Within WC, SrInP [P3m1] (remark: without LO-TO splitting) is found to have a top optical phonon of 243 cm-1.

Within r²SCAN, CoCrN2 [P63mc, No. 186] (remark: doubtful: the cells may be in different spin or electronic states, so their differences needn't come from the stated change; without LO-TO splitting) is found to have a top optical phonon of 860 cm-1.

Cd3GaIn2P3Se3 [Cm, No. 8] (+1.6% biaxial strain parallel to (010)) was studied in HSE06 (remark: without LO-TO splitting), where its top optical phonon equals 341 cm-1.

Ag2AsBaCaP [C2/m, No. 12] was studied in r²SCAN (remark: without LO-TO splitting), where its top optical phonon equals 266 cm-1.

Ba2FeLaO6 [Fm-3m, No. 225] (lattice fixed to that of Ba2ScFeO6) was studied in LC-ωPBE (remark: without LO-TO splitting), where its top optical phonon equals 941 cm-1.

damiaoite (In2Pt) ((111) biaxial strain, ε∥ = +2.4%, ε⊥ = 0) was studied in LDA (remark: without LO-TO splitting), where its top optical phonon equals 136 cm-1.

Within LDA, V2WMo [Fm-3m] (remark: without LO-TO splitting) is found to have a top optical phonon of 299 cm-1.

Within PBEsol, Mo2Ti [Cmmm, No. 65] (lattice fixed to that of TiNb2) (remark: without LO-TO splitting) is found to have a top optical phonon of 223 cm-1.

Within r²SCAN, CSi3Sn4 [P3m1, No. 156] ((0001) biaxial strain, ε∥ = +2.25%, ε⊥ = 0) (remark: without LO-TO splitting) is found to have a top optical phonon of 529 cm-1.

Within PBEsol, FInMoO4 [C2/m, No. 12] (uniaxial ε_[001] = +3%, ε⊥ = 0) (remark: without LO-TO splitting) is found to have a top optical phonon of 973 cm-1.

Na2LiAs9 [C2/m] was studied in r²SCAN (remark: without LO-TO splitting), where its top optical phonon equals 450 cm-1.

Within optB88-vdW, NW2 [P63/mmc, No. 194] (remark: without LO-TO splitting) is found to have a top optical phonon of 548 cm-1.

FrLiCdTeSe [C2221] was studied in PBEsol (remark: doubtful: two programs disagree under PBEsol; without LO-TO splitting), where its top optical phonon equals 309 cm-1.

ordered In0.25Ga0.75As [Pmm2, No. 25] was studied in GFN1-xTB (tight binding) (remark: without LO-TO splitting), where its top optical phonon equals 246 cm-1.

Within r²SCAN+D3(BJ)-ATM, CaMgO2 [P3121, No. 152] (remark: without LO-TO splitting) is found to have a top optical phonon of 653 cm-1.

Within HSE06, CHfSiSn [P3m1, No. 156] (remark: without LO-TO splitting) is found to have a top optical phonon of 878 cm-1.

Within PET-MAD-S 1.6+D3(BJ) (machine-learned potential), MoS3Se5W3 [P3m1, No. 156] (P = 1.5 GPa) (remark: without LO-TO splitting) is found to have a top optical phonon of 418 cm-1.

Hf2HgPt2Zn [C2/m, No. 12] (-0.8% biaxial strain parallel to (001)) was studied in SevenNet-l3i5 (machine-learned potential) (remark: without LO-TO splitting), where its top optical phonon equals 197 cm-1.

MgPSb3Si2Zn [P1, No. 1] was studied in PBEsol (remark: without LO-TO splitting), where its top optical phonon equals 429 cm-1.

BrLaTe [P4/nmm, No. 129] (lattice fixed to that of LaTeCl) was studied in PBEsol (remark: without LO-TO splitting), where its top optical phonon equals 193 cm-1.

Within r²SCAN+rVV10, GeH2 [P43212, No. 96] (remark: without LO-TO splitting) is found to have a top optical phonon of 1720 cm-1.

AlSi2Y2 [Immm, No. 71] was studied in HISS (remark: without LO-TO splitting), where its top optical phonon equals 403 cm-1.

Sr2CAs2BrI [Cm] was studied in r²SCAN (remark: without LO-TO splitting), where its top optical phonon equals 1107 cm-1.

BCl2KSe3Zn2 [R32, No. 155] was studied in LDA (remark: without LO-TO splitting), where its top optical phonon equals 763 cm-1.

BiGaIn2P2 [Cm, No. 8] was studied in PBEsol (remark: without LO-TO splitting), where its top optical phonon equals 336 cm-1.

Within PBEsol, chalcopyrite As2CdSn [I-42d, No. 122] (-0.8% biaxial strain parallel to (110)) (remark: without LO-TO splitting) is found to have a top optical phonon of 226 cm-1.

GeSiTa2V2 [P4mm, No. 99] was studied in r²SCAN (remark: without LO-TO splitting), where its top optical phonon equals 424 cm-1.

SrZn2GaGe [I4mm] was studied in PET-OMAD-S (machine-learned potential) (remark: without LO-TO splitting), where its top optical phonon equals 217 cm-1.

Within r²SCAN, InO6SnSrY [R3, No. 146] (remark: without LO-TO splitting) is found to have a top optical phonon of 640 cm-1.

Within LDA, MnSi4 [Im-3m, No. 229] (remark: without LO-TO splitting) is found to have a top optical phonon of 531 cm-1.

Within rVV10, BrClGe [C2/m, No. 12] (remark: doubtful: it relaxed to a cell whose proportions differ from the given one's by over 8%; without LO-TO splitting) is found to have a top optical phonon of 218 cm-1.

GeLa4O14Si3 [Pm, No. 6] was studied in PBEsol (remark: without LO-TO splitting), where its top optical phonon equals 981 cm-1.